First-principles data

We ran r²SCAN+U on orthorhombic BaLaCoO4 [P2_12_12_1] and found that its largest magnetic moment from the spin density integrated over an atomic sphere is 2.78 μB, its mean spin-splitting energy over the uppermost 1 eV of the occupied bands is 0.016 eV, its mean spin-splitting energy over the first 1 eV of the unoccupied bands is 0.007 eV and its min E(other magnetic orders) − min E(altermagnetic orders) is 0.0 meV per magnetic atom.
When Pd8Zn2P [P4/mmm] is calculated with r2SCAN, the mean Bader basin volume V_Bader of Pd is 15.8 Å³, the mean Bader basin volume V_Bader of Zn is 11.4 Å³ and the mean Bader basin volume V_Bader of P is 12.0 Å³.